We ran r2SCAN+rVV10 on a top Mg atom (originally bonded to 5 Cl) carrying 1 CH3COO (the surface has 1 Cl fewer) on MgCl2 (10-14) (1.56 nm² supercell) and found that its Bader charge on Mg is 1.74 e, its Σq_Bader over the ligands is -0.91 e, its outward displacement of the Mg atom is -0.17 Å, its smallest bond length linking the magnesium atom to the surface is 2.38 Å and its number of remaining Mg–surface bonds is 4.